underdense amorphous InGaZnO4 of density 4.75 g/cm³, In atom (neighbours O at 2.02, 2.09, 2.10 and 2.16 Å; nearest metal In at 3.23 Å; 2.33 Å from the defect) at an O vacancy (charge +1; the missing O was bonded to 3 In and 1 Ga; nearest metals In at 2.0 Å, In at 2.3 Å, In at 2.5 Å, Ga at 2.7 Å and Zn at 3.5 Å)
functional: HSE06 on r2SCAN geometries
remark: not checked against measurements; a learned potential made the glass; this method's Ga and In couplings were 30 to 70% too small in two measured radicals; the isotropic part lacks core polarization; this form is never the stable one in HSE06
A_iso(¹¹⁵In): 542 MHz
¹¹⁵In hyperfine coupling tensor principal component (smallest in magnitude): 518 MHz
¹¹⁵In HFCC (intermediate-magnitude principal component): 521 MHz
¹¹⁵In A-tensor principal value (largest by absolute value): 587 MHz